First-principles data

HSE06 run on MnSr2BaS4 [Cmcm] finished: electronic permittivity = 4.51, refractive index = 2.12, birefringence = 0.028, reflectance below the gap = 0.130, electronic polarisability = 27.5 Å³ per formula unit
HSE06 run on Zn2NBr [Pna2_1] finished: electronic permittivity = 4.56, refractive index = 2.13, birefringence = 0.058, reflectance below the gap = 0.131, electronic polarisability = 9.34 Å³ per formula unit
r²SCAN run on V2MgO6 [C2/m] finished: electronic permittivity = 3.89, ionic permittivity = 7.45, refractive index = 1.97, birefringence = 0.307, reflectance below the gap = 0.107, electronic polarisability = 13.6 Å³ per formula unit
HSE06 run on Sr4FeSbO8 [Cmmm] finished: electronic permittivity = 3.78, refractive index = 1.94, birefringence = 0.031, reflectance below the gap = 0.103, electronic polarisability = 22.7 Å³ per formula unit
HSE06 run on FeC6O4Cl2·3H2O [C2/c] finished: electronic permittivity = 3.83, refractive index = 1.96, birefringence = 0.746, reflectance below the gap = 0.105, electronic polarisability = 26.7 Å³ per formula unit
r²SCAN run on La4As2O3S6 [Iba2] finished: electronic permittivity = 5.32, ionic permittivity = 8.05, refractive index = 2.31, birefringence = 0.108, reflectance below the gap = 0.156, electronic polarisability = 48.3 Å³ per formula unit
HSE06 run on In2ScFeO6 [R3] finished: electronic permittivity = 4.45, refractive index = 2.11, birefringence = 0.071, reflectance below the gap = 0.127, electronic polarisability = 15.1 Å³ per formula unit
r2SCAN+U and HSE06 run on Ba2FeUO6 [Fm-3m] finished: electronic permittivity = 4.63, ionic permittivity = 20.8, refractive index = 2.15, birefringence = 0.000, reflectance below the gap = 0.133, electronic polarisability = 19.2 Å³ per formula unit